We ran HSE06 on r2SCAN geometries on an O atom (bonded to 2 Ga and 1 Zn; 3.31 Å from the defect) at an O vacancy holding one H (charge +1; as H on metal; the missing O was bonded to 2 Ga and 2 Zn; nearest metals Ga at 1.8 Å, Ga at 2.1 Å, Zn at 2.4 Å, Zn at 2.4 Å and Zn at 3.5 Å) in amorphous Ga-Zn mixed oxide with a molar Ga-to-Zn ratio of 1:1 (remark: such values missed their lab check; a learned potential made the glass) and found that its quadrupole coupling C_Q of ¹⁷O is 5.57 MHz. When an O atom (bonded to 4 In at 2.09 to 2.32 Å) in amorphous In-Ga mixed oxide with a molar In-to-Ga ratio of 2:1 (defect-free quenched configuration #5) is calculated with DFT-r2SCAN (remark: such values missed their lab check; a learned potential made the glass; the sign means little, as η is near 1), the quadrupole coupling C_Q of ¹⁷O is -1.41 MHz and the field-gradient asymmetry η is 0.98. When an O atom (bonded to 1 In and 2 Zn; 3.34 Å from the defect) at an O vacancy holding one H (charge -1; as H on metal; the missing O was bonded to 1 In and 2 Zn; nearest metals Zn at 1.6 Å, Zn at 1.8 Å, In at 1.8 Å, Zn at 2.8 Å and In at 2.9 Å) in amorphous In-Ga-Zn-O (In:Ga:Zn = 1:1:4) is calculated with DFT-r2SCAN (remark: such values missed their lab check; a learned potential made the glass; metals trap two of the electrons, and in HSE06 such forms are almost never as stable as charge +1; the sign means little, as η is near 1), the quadrupole coupling C_Q of ¹⁷O is 3.31 MHz and the field-gradient asymmetry η is 0.93. When an O atom (bonded to 1 In and 3 Ga; 3.89 Å from the defect) at interstitial H (charge +1; as a hydroxyl; nearest metals Ga at 2.3 Å, Ga at 2.4 Å, In at 2.8 Å, Ga at 3.0 Å and Ga at 3.0 Å) in amorphous In-Ga oxide (In:Ga = 1:2) is calculated with DFT-r2SCAN (remark: such values missed their lab check; a learned potential made the glass), the quadrupole coupling C_Q of ¹⁷O is -2.37 MHz and the field-gradient asymmetry η is 0.31. When an O atom (bonded to 2 Ga and 1 Zn; 2.88 Å from the defect) at interstitial H (charge -1; as H on metal; nearest metals Ga at 1.8 Å, In at 2.1 Å, Ga at 2.5 Å, Zn at 2.6 Å and Ga at 2.6 Å) in amorphous In-Ga-Zn oxide (In:Ga:Zn = 1:3:2) is calculated with LAK on r2SCAN geometries (remark: such values missed their lab check; a learned potential made the glass; usually not the lowest form at this charge), the quadrupole coupling C_Q of ¹⁷O is -4.24 MHz. When an O atom (bonded to 3 Ga; 2.89 Å from the defect) at an O vacancy holding one H (charge +1; as H on metal; the missing O was bonded to 3 Ga; nearest metals Ga at 1.9 Å, Ga at 2.2 Å, Ga at 2.2 Å, Ga at 3.2 Å and Ga at 3.4 Å) in amorphous Ga2O3 is calculated with LAK on r2SCAN geometries (remark: such values missed their lab check; a learned potential made the glass), the quadrupole coupling C_Q of ¹⁷O is 5.33 MHz. When an O atom (bonded to 2 Ga and 1 Zn at 1.81 to 2.00 Å) (the lower in coupling of 2 such) in amorphous Ga-Zn mixed oxide with a molar Ga-to-Zn ratio of 5:1 (defect-free quenched configuration #8) is calculated with HSE06 on r2SCAN geometries (remark: such values missed their lab check; a learned potential made the glass), the quadrupole coupling C_Q of ¹⁷O is -2.95 MHz. We ran HSE06 on r2SCAN geometries on an O atom (bonded to 3 Ga; 3.56 Å from the defect) at interstitial H (charge +1; as a hydroxyl; nearest metals Ga at 2.3 Å, Ga at 2.5 Å, Ga at 2.6 Å, Ga at 3.0 Å and Ga at 3.2 Å) in amorphous In-Ga mixed oxide with a molar In-to-Ga ratio of 1:5 (remark: such values missed their lab check; a learned potential made the glass) and found that its quadrupole coupling C_Q of ¹⁷O is 5.77 MHz. We ran DFT-r2SCAN on an O atom (bonded to 3 In and 1 Ga at 1.88 to 2.35 Å) in amorphous In-Ga mixed oxide with a molar In-to-Ga ratio of 1:1 (defect-free quenched configuration #6) (remark: such values missed their lab check; a learned potential made the glass) and found that its quadrupole coupling C_Q of ¹⁷O is 2.37 MHz and its field-gradient asymmetry η is 0.39. We ran DFT-r2SCAN on an O atom (bonded to 2 In and 1 Zn; 3.26 Å from the defect) at an O vacancy with one H 2.8 Å away (charge -1; as H on metal; the missing O was bonded to 3 In; the metals nearest to the vacant site are In at 1.4 Å, Zn at 2.0 Å, Zn at 2.4 Å, In at 2.5 Å and Zn at 3.2 Å) in amorphous In-Zn mixed oxide with a molar In-to-Zn ratio of 2:1 (remark: such values missed their lab check; a learned potential made the glass; the structure isn't a minimum in HSE06; it may ionize in a larger cell; metals trap two of the electrons, and in HSE06 such forms are almost never as stable as charge +1) and found that its quadrupole coupling C_Q of ¹⁷O is 5.31 MHz and its field-gradient asymmetry η is 0.60. When an O atom (bonded to 1 Ga and 2 Zn; 3.41 Å from the defect) at interstitial H (charge +1; as a hydroxyl; nearest metals Zn at 2.6 Å, In at 2.7 Å, In at 3.0 Å, In at 3.0 Å and In at 3.0 Å) in amorphous In-Ga-Zn oxide (In:Ga:Zn = 2:1:1) is calculated with LAK on r2SCAN geometries (remark: such values missed their lab check; a learned potential made the glass; includes a lasting rearrangement of the glass), the quadrupole coupling C_Q of ¹⁷O is 4.93 MHz. When an O atom (bonded to 2 In, 1 Ga and 1 Zn; 3.03 Å from the defect) at an O vacancy (charge 0; the missing O was bonded to 3 In and 1 Ga; nearest metals Ga at 1.7 Å, In at 1.9 Å, In at 2.4 Å, In at 2.9 Å and In at 3.5 Å) in amorphous In-Ga-Zn-O (In:Ga:Zn = 10:1:1) is calculated with LAK on r2SCAN geometries (remark: such values missed their lab check; a learned potential made the glass), the quadrupole coupling C_Q of ¹⁷O is 2.95 MHz. We ran HSE06 on r2SCAN geometries on an O atom (bonded to 2 Ga and 1 Zn; 3.82 Å from the defect) at an O vacancy with two H 3.4 and 5.8 Å away (charge +2; as one H on metal and a hydroxyl; the missing O was bonded to 2 Ga and 1 Zn; the metals nearest to the vacant site are Ga at 1.7 Å, Ga at 2.0 Å, Zn at 2.2 Å, Ga at 3.3 Å and Zn at 3.4 Å) in amorphous Ga-Zn mixed oxide with a molar Ga-to-Zn ratio of 2:1 (remark: such values missed their lab check; a learned potential made the glass; includes a lasting rearrangement of the glass) and found that its quadrupole coupling C_Q of ¹⁷O is 5.43 MHz. We ran LAK on r2SCAN geometries on an O atom (bonded to 2 Ga and 1 Zn; 3.29 Å from the defect) at interstitial H (charge -1; as a hydroxyl; nearest metals Ga at 2.4 Å, Ga at 2.5 Å, Ga at 2.6 Å, Ga at 3.0 Å and In at 3.1 Å) in amorphous In-Ga-Zn-O (In:Ga:Zn = 1:4:1) (remark: such values missed their lab check; a learned potential made the glass; metals trap two of the electrons, and in HSE06 such forms are almost never as stable as charge +1) and found that its quadrupole coupling C_Q of ¹⁷O is -3.40 MHz. We ran DFT-r2SCAN on an O atom (bonded to 3 In and 1 Zn; 3.44 Å from the defect) at interstitial H (charge -1; as H on metal; nearest metals Zn at 1.6 Å, Zn at 1.8 Å, Zn at 2.5 Å, In at 2.9 Å and Zn at 3.3 Å) in amorphous In-Zn mixed oxide with a molar In-to-Zn ratio of 1:2 (remark: such values missed their lab check; a learned potential made the glass; usually not the lowest form at this charge) and found that its quadrupole coupling C_Q of ¹⁷O is 1.53 MHz and its field-gradient asymmetry η is 0.85. When an O atom (bonded to 4 In; 3.59 Å from the defect) at an O vacancy holding one H (charge +1; as H on metal; the missing O was bonded to 4 In; nearest metals In at 2.0 Å, In at 2.1 Å, In at 2.2 Å, In at 2.9 Å and In at 3.5 Å) in amorphous In2O3 is calculated with LAK on r2SCAN geometries (remark: such values missed their lab check; a learned potential made the glass), the quadrupole coupling C_Q of ¹⁷O is 4.31 MHz. When an O atom (bonded to 2 Ga and 1 Zn; to 3 Ga and 1 Zn without the defect; 3.45 Å from the defect) at an O vacancy (charge +2; the missing O was bonded to 1 Ga and 2 Zn; nearest metals Zn at 1.9 Å, Ga at 2.2 Å, Zn at 2.6 Å, Ga at 3.2 Å and Ga at 3.9 Å) in amorphous Ga-Zn mixed oxide with a molar Ga-to-Zn ratio of 1:2 is calculated with LAK on r2SCAN geometries (remark: such values missed their lab check; a learned potential made the glass; includes a lasting rearrangement of the glass), the quadrupole coupling C_Q of ¹⁷O is 4.71 MHz. We ran DFT-r2SCAN on an O atom (bonded to 4 Zn at 1.93 to 1.99 Å) in amorphous Ga-Zn oxide (Ga:Zn = 1:5) (defect-free, quenched sample 4) (remark: such values missed their lab check; a learned potential made the glass) and found that its quadrupole coupling C_Q of ¹⁷O is 1.17 MHz and its field-gradient asymmetry η is 0.36. We ran DFT-r2SCAN on an O atom (bonded to 4 In; 3.43 Å from the defect) at interstitial H (charge -1; as a hydroxyl; nearest metals In at 2.7 Å, Zn at 2.7 Å, Ga at 2.8 Å, Zn at 2.8 Å and Zn at 3.3 Å) in amorphous In-Ga-Zn oxide (In:Ga:Zn = 5:1:6) (remark: such values missed their lab check; a learned potential made the glass; it may ionize in a larger cell; metals trap two of the electrons, and in HSE06 such forms are almost never as stable as charge +1; the sign means little, as η is near 1) and found that its quadrupole coupling C_Q of ¹⁷O is 2.27 MHz and its field-gradient asymmetry η is 0.95. We ran HSE06 on r2SCAN geometries on an O atom (bonded to 3 In and 1 Zn; 3.34 Å from the defect) at an O vacancy (charge +2; the missing O was bonded to 4 In; nearest metals In at 1.8 Å, In at 2.4 Å, In at 2.9 Å, In at 3.0 Å and Zn at 3.2 Å) in amorphous In-Zn oxide (In:Zn = 5:1) (remark: such values missed their lab check; a learned potential made the glass) and found that its quadrupole coupling C_Q of ¹⁷O is 3.03 MHz. We ran HSE06 on r2SCAN geometries on an O atom (bonded to 2 In and 2 Zn; 2.82 Å from the defect) at an O vacancy (charge +2; the missing O was bonded to 1 In and 2 Ga; nearest metals In at 2.4 Å, Ga at 2.4 Å, Zn at 2.7 Å, Zn at 2.8 Å and Zn at 3.0 Å) in amorphous In-Ga-Zn-O (In:Ga:Zn = 1:2:1) (remark: such values missed their lab check; a learned potential made the glass) and found that its quadrupole coupling C_Q of ¹⁷O is 2.26 MHz. We ran LAK on r2SCAN geometries on an O atom (bonded to 2 In and 1 Ga; 2.66 Å from the defect) at an O vacancy holding one H (charge -1; as H on metal; the missing O was bonded to 2 In and 2 Ga; nearest metals Ga at 1.8 Å, In at 2.4 Å, Ga at 2.5 Å, In at 3.1 Å and In at 3.3 Å) in amorphous In-Ga-Zn-O (In:Ga:Zn = 2:3:1) (remark: such values missed their lab check; a learned potential made the glass; it may ionize in a larger cell; metals trap two of the electrons, and in HSE06 such forms are almost never as stable as charge +1) and found that its quadrupole coupling C_Q of ¹⁷O is 5.56 MHz. We ran LAK on r2SCAN geometries on an O atom (neighbours Zn at 1.92 Å (which has 4 O), Zn at 1.97 Å (4 O), In at 2.19 Å (5 O), In at 2.20 Å (6 O); 2.67 Å from the defect) at an O vacancy holding one H (charge +1; as H on metal; the missing O was bonded to 2 In and 2 Zn; nearest metals Zn at 2.0 Å, In at 2.1 Å, In at 2.4 Å, Zn at 2.5 Å and Zn at 3.5 Å) in amorphous In-Ga-Zn oxide (In:Ga:Zn = 2:1:3) (remark: such values missed their lab check; a learned potential made the glass; the sign means little, as η is near 1) and found that its quadrupole coupling C_Q of ¹⁷O is -1.37 MHz and its field-gradient asymmetry η is 0.96. We ran LAK on r2SCAN geometries on an O atom (bonded to 3 In and 1 Zn; 3.88 Å from the defect) at an O vacancy (charge +2; the missing O was bonded to 1 In and 3 Zn; nearest metals Zn at 2.2 Å, Zn at 2.2 Å, In at 2.6 Å, Zn at 2.6 Å and Zn at 3.5 Å) in amorphous In-Zn oxide (In:Zn = 1:3) (remark: such values missed their lab check; a learned potential made the glass) and found that its quadrupole coupling C_Q of ¹⁷O is 1.44 MHz.